CClN [No. 59] / evGW@r²SCAN / theoretical E$_{g}$^dir 10.81 eV
NdGaO$_{3}$ (neodymium gallate) [No. 62] / LAK / magnetic moment 0.60 μB per atom
HgPbSe [No. 156] / DFT (LDA) / softest optical mode frequency at q = 0 (negative if unstable) 64.38 1/cm
Ca$_{3}$SrTa$_{2}$O$_{9}$ [No. 164] / DFT-PBEsol / effective mass of electrons 0.60 m0